r²SCAN on r²SCAN+rVV10 geometries gives a surface Hf atom (bonded to 6 O, and to N of the adsorbate; 3.2 Å below the adsorbate-free surface's top heavy atom) beside intact adsorbed HNEtMe on a-HfO2 functionalized with OH at 6.7 groups/nm² (adsorption density 0.84 nm⁻²) (remark: one small patch, and a learned potential made the glass) a Bader effective charge of hafnium in the ground state of 2.62 e and a Bader charge of Hf with the core hole (hole charge included) of 2.76 e.